Calculated properties

Zr3GeO8 (space group I-42m), Re substituting for Ge, 1 in 4 by optB86b-vdW -> total spin moment per cell 0.999 μB
hexagonal O₃TiZn, Mo-on-Ti substitution (Mo_Ti), 1/8 substitution by vdW-DF-cx -> total spin moment per cell 2 μB, maximum local spin moment 1.335 μB
In₂Ga₂Al₃Sb₇ (indium gallium aluminum antimonide) (space group P1, #1), neutral In vacancy (V_In) (site 1 of 2), periodic cell with 28 atoms by HSE03 (remark: doubtful) -> total spin moment per cell 0.500 μB, maximum local spin moment 0.163 μB
rock-salt HfC (space group Fm-3m), Cr substituting for Hf, 1 in 16 by HSEsol (remark: doubtful) -> total spin moment per cell 2.637 μB